DFT results

tungsten oxide tetrafluoride (space group C2/c) by rVV10 => Hill-averaged shear modulus G_H 6.19 GPa, Hill-averaged Young's modulus 16.19 GPa, VRH Poisson's ratio 0.308
Zn7Se5Te2 (space group R3m) by Stillinger-Weber (force field) => Hill-averaged shear modulus G_H 32.15 GPa, Hill-averaged Young's modulus 84.62 GPa, C11 141.7 GPa, C12 64.09 GPa, C13 46.08 GPa, C33 105.7 GPa
Hf3GeO8 (space group I-42m) by SevenNet-l3i5+D3(BJ) (machine-learned potential) => Hill-averaged shear modulus G_H 34.53 GPa, Hill-averaged Young's modulus 98.37 GPa, C11 342.7 GPa, C12 232.2 GPa, C13 127.0 GPa, C33 320.1 GPa
In₃GaAl₃P₇ (space group R3m) by PET-OMAD-S+D3(BJ) (machine-learned potential) => Hill-averaged shear modulus G_H 35.42 GPa, Hill-averaged Young's modulus 92.32 GPa, C11 132.3 GPa, C12 54.07 GPa, C13 46.05 GPa, C33 147.4 GPa
Sr6IrO (space group P-31m) by SevenNet-l3i5 (machine-learned potential) => Hill-averaged shear modulus G_H 8.08 GPa, Hill-averaged Young's modulus 22.02 GPa, C11 38.32 GPa, C12 20.41 GPa, C13 15.64 GPa, C33 64.80 GPa
CrRh₂Ni₉ (space group P4/mmm) by MACE-MPA-0 (machine-learned potential) => Hill-averaged shear modulus G_H 94.76 GPa, Hill-averaged Young's modulus 247.3 GPa, C11 289.6 GPa, C12 171.9 GPa, C13 170.6 GPa, C33 293.2 GPa
VCu₇ (space group Fm3̄m) by MACE-MPA-0 (machine-learned potential) => Hill-averaged shear modulus G_H 50.75 GPa, Hill-averaged Young's modulus 134.8 GPa, C11 162.3 GPa, C12 115.3 GPa, C44 84.39 GPa, VRH Poisson's ratio 0.328
YAlB₂O₆ (space group R3̄) by r2SCAN => Hill-averaged shear modulus G_H 87.89 GPa, Hill-averaged Young's modulus 227.3 GPa, C11 387.4 GPa, C12 131.2 GPa, C13 110.3 GPa